First-principles data

When chalcopyrite silver aluminum diselenide (I-42d) (-0.5% axial strain in the [001] direction) is calculated with r2SCAN meta-GGA, the optical absorption threshold at 10 per micron is 3.303 eV, the power reflection coefficient at 589 nm is 21.80 %, the refractive index at 589 nm is 2.748, the extinction coefficient at 589 nm is 0.103, the refractive index at 193 nm is 2.476 and the extinction coefficient at 193 nm is 1.625. In the lab, unstrained AgAlSe2 (chalcopyrite, I-42d) shows a refractive index of 2.47.
When Sr2CaB6O12 (R-3) (same cell size and shape as Ba2CaB6O12) is calculated with r2SCANh, the optical absorption threshold at 10 per micron is 8.041 eV, the power reflection coefficient at 589 nm is 5.472 %, the refractive index at 589 nm is 1.611, the extinction coefficient at 589 nm is 0.000, the refractive index at 193 nm is 1.811 and the extinction coefficient at 193 nm is 0.000.
When Cs4BiSbO5 (Cm) is calculated with v2-sregTM, the optical absorption threshold at 10 per micron is 2.926 eV, the power reflection coefficient at 589 nm is 12.24 %, the refractive index at 589 nm is 2.076, the extinction coefficient at 589 nm is 0.000, the refractive index at 193 nm is 1.942 and the extinction coefficient at 193 nm is 0.753.
We ran MGGAC on Na2PbSiSe4 (I-42m) and found that its optical absorption threshold at 10 per micron is 2.172 eV, its power reflection coefficient at 589 nm is 26.48 %, its refractive index at 589 nm is 3.111, its extinction coefficient at 589 nm is 0.159, its refractive index at 193 nm is 1.797 and its extinction coefficient at 193 nm is 1.224.
We ran HSE06 hybrid DFT on Al3GaO4 (C2) and found that its optical absorption threshold at 10 per micron is 3.712 eV, its power reflection coefficient at 589 nm is 11.02 %, its refractive index at 589 nm is 1.994, its extinction coefficient at 589 nm is 0.000, its refractive index at 193 nm is 1.756 and its extinction coefficient at 193 nm is 0.641.
We ran DD-RSH-CAM on ScAl6GaN8 (P3m1) (+3.6% uniaxial strain along [0001]) and found that its optical absorption threshold at 10 per micron is 5.698 eV, its power reflection coefficient at 589 nm is 11.92 %, its refractive index at 589 nm is 2.054, its extinction coefficient at 589 nm is 0.000, its refractive index at 193 nm is 2.510 and its extinction coefficient at 193 nm is 0.360.
We ran evGW0@r2SCAN on Pb5HgS3Te3 (P3m1) and found that its optical absorption threshold at 10 per micron is 1.259 eV, its power reflection coefficient at 589 nm is 50.86 %, its refractive index at 589 nm is 5.052, its extinction coefficient at 589 nm is 2.121, its refractive index at 193 nm is 1.209 and its extinction coefficient at 193 nm is 1.568.
We ran r2SCANh on Zn5HgTe6 (P1) and found that its optical absorption threshold at 10 per micron is 2.277 eV, its power reflection coefficient at 589 nm is 36.45 %, its refractive index at 589 nm is 4.033, its extinction coefficient at 589 nm is 0.227, its refractive index at 193 nm is 1.467 and its extinction coefficient at 193 nm is 2.386.
When BaGe2O3 (C2/c) (at 2 GPa) is calculated with GW (G0W0@HSE06), the optical absorption threshold at 10 per micron is 3.553 eV, the power reflection coefficient at 589 nm is 13.45 %, the refractive index at 589 nm is 2.158, the extinction coefficient at 589 nm is 0.000, the refractive index at 193 nm is 1.896 and the extinction coefficient at 193 nm is 0.869.
When InAl5P2As4 (P3m1) (-1% biaxial strain parallel to (0001)) is calculated with HSE06 hybrid DFT, the optical absorption threshold at 10 per micron is 3.413 eV, the power reflection coefficient at 589 nm is 25.30 %, the refractive index at 589 nm is 3.024, the extinction coefficient at 589 nm is 0.005, the refractive index at 193 nm is 1.974 and the extinction coefficient at 193 nm is 2.822.
When lead metaniobate (Pmma) is calculated with M06-SX, the optical absorption threshold at 10 per micron is 4.526 eV, the power reflection coefficient at 589 nm is 16.00 %, the refractive index at 589 nm is 2.333, the extinction coefficient at 589 nm is 0.000, the refractive index at 193 nm is 2.701 and the extinction coefficient at 193 nm is 1.588. When PbNb2O6 (changbaiite (trigonal), R3m) is measured, the refractive index is 2.476 (at 589 nm, in the basal plane).
We ran r2SCAN meta-GGA on Sr3Sn2GeF18 (R32) and found that its optical absorption threshold at 10 per micron is 7.399 eV, its power reflection coefficient at 589 nm is 2.941 %, its refractive index at 589 nm is 1.414, its extinction coefficient at 589 nm is 0.000, its refractive index at 193 nm is 1.554 and its extinction coefficient at 193 nm is 0.000.